Q: What does hybrid DFT (HSE06) give for vanadium (V, which isn't a vacancy) on Si's site in 3C-SiC [F-43m] (3C polytype, charge 0, spin 1/2, about D2d symmetry, nucleus: Si with 4 C at 1.89 Å, 4.36 Å from the atom with the most spin, mean of 4 alike) (remark: the isotropic part lacks core polarization)?
A: The principal ²⁹Si hyperfine value (smallest in size) is -0.55 MHz, the principal ²⁹Si hyperfine value (middle in size) is -0.57 MHz and the principal ²⁹Si hyperfine value (largest in size) is -1.19 MHz.